First-principles data

RbFeTeO6 [P312]
functional: r2SCAN+U
magnetic moment at the Fe site: 2.77 μ_B

CaLa2Ni2 [P4/mbm]
functional: DFT (r2SCAN)
reflectivity at 450 nm: 52 %
reflectivity at 550 nm: 61 %
reflectivity at 633 nm: 58 %
reflectivity at 650 nm: 58 %

LiHfO(PO4) [C2/c]
functional: r2SCAN shifted to the HSE06 gap
threshold energy for direct absorption of 1 per micrometer: 7.06 eV
calculated blueshift of the absorption onset from the bandgap: 0.29 eV
threshold energy for direct absorption of 10 per micrometer: 7.31 eV
α_direct at λ = 589 nm: 0.00 per μm
ideal solar cell efficiency for a 0.5 μm thick absorber with direct absorption only: 0.0 %

Rb2BaNpS4 [P2/m]
functional: r2SCAN+rVV10
electron effective mass along b: 5.0 m₀
electron effective mass along a direction 3° from [100]: 10 m₀
electron m* at 3° relative to the a–b plane normal: 45 m₀

Sr4GaAs4 [P42/nmc]
functional: r2SCAN+rVV10
shear modulus of elasticity: 23.9 GPa
tensile modulus: 61.2 GPa
Poisson's ratio: 0.28
calculated density: 4.59 g cm⁻³
B: 46.7 GPa
universal anisotropy index A^U: 0.47

YMn4P2 [P42/mnm]
functional: DFT (r2SCAN)
atomic volume: 14.6 A^3/atom

NiIrF6 [P-31c]
functional: r2SCAN+U
magnetic polarization J: 0.37 T

La2ScAlO6 [P21/c]
functional: hybrid DFT (HSE06)
calculated direct band gap: 5.93 eV
calculated band gap in the presence of spin-orbit coupling: 5.92 eV